Compound  Symmetry  Method  Formation enthalpy [eV per atom]
ordered Hg0.5Cd0.5Te  #115  r2SCANh  -0.42